DFT results

| Crystal | Space group | Case | Method | Remark | Result |
|---|---|---|---|---|---|
| Rb2Rh3Pb5 | R-3m | (0001) surface | DFT-PBE | - | specific surface energy 0.07 J/m2 |
| ZnSnF6 | R-3 | - | DFT-r2SCAN | - | crystallographic density D_x 4.66 g/cc; E_compound − E_competing phases -78 meV/atom; cohesive energy 3.94 eV per atom |
| ZrCuAl5 | P4/mmm | He_i | DFT-r2SCAN | - | E_bind (single He interstitial) -1.41 eV; relaxation volume of one He interstitial 5.7 Å³; change in total magnetic moment of the cell on adding one He atom 0.00 Bohr magnetons |
| −1%-strained Cu/Ru(0001) surface at 10 Pa and 200 °C | - | - | VASP (RPBE) | - | min. ΔE_ex with the 2nd layer 1.31 eV; activation barrier for the O + H reaction 1.02 eV; log10 of the time to clean the surface in seconds 0.92 |
| BaCa(OCN)4 | I-4 | - | DFT-r2SCAN | - | formation energy from the elements -1.17 eV per atom |
| AuThN | R-3m | - | DFT-HSE06 | - | calculated direct band gap 1.34 eV |
| SmCuGa3 | I4mm | - | DFT-r2SCAN | 4f moments left out | net magnetization 0.00 μB per atom |
| hexagonal RhB | - | (10-13) facet | DFT-r2SCAN | - | specific surface energy 2.25 J/m2 |
| W10ZnC10 | P3m1 | - | DFT-r2SCAN | - | crystallographic density D_x 14.77 g/cc; cohesive energy 7.53 eV per atom; density of states at the Fermi level 0.237 per eV per atom |
| Ta4NbC5 | I4/m | - | DFT-r2SCAN | - | net magnetization 0.00 μB per atom |
| Tl2CdO2Cl4 | P2_1/m | - | r2SCAN+rVV10 | - | net magnetization 0.00 μB per atom |
| Ba in 10 nm of Ga24In12N36 | - | - | HSE06 multiphonon and radiative capture coefficients in Shockley-Read-Hall statistics | - | decimal logarithm of the non-radiative Shockley–Read–Hall lifetime -8.38 s |
| LaRuGe | P4/nmm | (001) surface | learned potential, on a structure that it relaxed and DFT didn't | - | MLIP adsorption energy E_ads of H at the MLIP-relaxed geometry -0.08 eV; MLIP adsorption energy of CH3 (MLIP-relaxed structure) 0.60 eV; adsorption energy difference E_ads(H) − E_ads(CH3) from MLIP relaxations -0.68 eV |
| MgIr2Se4 | Fd-3m | - | DFT-r2SCAN | - | cell volume per atom 21.6 Å3/atom |
| +1%-strained Si-polar 3C-SiC(111) with adsorbed hydrogen | - | - | VASP (HSE06) | - | ionization potential 6.40 eV; E_ea 4.22 eV |
| Ba2Th5Si12 | P6/mmm | - | r2SCAN+rVV10 | - | formation energy from the elements -0.58 eV per atom |
| Os(0001) surface under +2% strain at 25 °C and 1000 Pa | - | - | RPBE | - | min. ΔE_ex with the 2nd layer 0.00 eV; activation barrier for the O + H reaction 1.67 eV; OH + H activation energy (E_a) 0.86 eV |
| Al/Ge co-doped 4H-SiC (N_Al = 10^18 cm⁻³, N_Ge = 10^19.8 cm⁻³, T_growth = 2200 °C, anion share = 1) | - | - | VASP (PBEsol with hybrid band edges) | - | log10 of the p-type carrier density in 1/cm³ 15.95; log10 of the compensating charge density in cm⁻³ 15.07; supersaturation Δμ -0.493 eV |
| ThRh2B2C | I4/mmm | (101) facet | DFT-r2SCAN | - | work function 2.98 eV |
| CsAu3Sn4 | P-3m1 | - | DFT-r2SCAN | - | crystallographic density D_x 8.70 g/cc; cohesive energy 3.18 eV per atom; density of states at the Fermi level 0.363 per eV per atom |
| TlOBr | Pmmn | - | r2SCAN+rVV10 | - | crystallographic density D_x 7.27 g/cc; E_compound − E_competing phases -5 meV/atom; cohesive energy 2.96 eV per atom |
| CaPtGe | Pnma | (101) facet | DFT-r2SCAN | - | work function 2.87 eV |
| TlOCl | Pmmn | - | HSE06+D3 | - | calculated direct band gap 2.35 eV; crystallographic density D_x 6.99 g/cc; E_compound − E_competing phases 50 meV/atom |
| sodalite-type Mg4P6N12S | - | (100) facet, alternate slab termination | DFT-r2SCAN | may be polar | specific surface energy 2.30 J/m2 |
| Th3Ni4 | Immm | (010) facet, spin-unpolarized | DFT-PBE | - | specific surface energy 0.88 J/m2 |
| BaInGeH | R-3m | (10-11) facet | r2SCAN+rVV10 | - | specific surface energy 0.61 J/m2 |
| HF with O=C(O)C(Cl)Cl, 235 °C, 15000 Pa | - | - | PySCF (B3LYP, small basis) | the pressure is the additive's, beside 1,000 Pa of HF | helper-assisted transition-state energy on nitride -0.35 eV; proportion of the nitride etch rate attributable to the co-reactant 0.57; E(TS) on oxide with the co-reactant 0.06 eV; log10 of the nitride etch rate in nm/min -2.00; log₁₀ S (selectivity for nitride) 2.26 |
| ZnZrSb2O8 | P2 | - | DFT-r2SCAN | - | hydrogenic donor binding energy 24.06 meV; effective Bohr radius of a hydrogenic donor 18.0 Å; ε_static (point-charge screening) 16.5 |
| Rh3Pt on Ru(0001) at a strain of −2%, a temperature of 200 °C and a pressure of 10000 Pa | - | - | VASP (RPBE) | counted from water less hydrogen | ΔE(O*) 0.97 eV |
| K2BaTe2 | Pnma | - | r2SCAN+rVV10 | - | cell volume per atom 42.6 Å3/atom |
| antiperovskite Tb3TlC | - | - | DFT-r2SCAN | - | crystallographic density D_x 9.62 g/cc; E_compound − E_competing phases -136 meV/atom; density of states at the Fermi level 0.07 per eV per atom |
| Si: silicon with 2 C, 1 N and 1 H added, and 1 Si removed, structure e2b43f | - | - | DFT-r2SCAN | - | ΔE vs. initial structure -0.73 eV |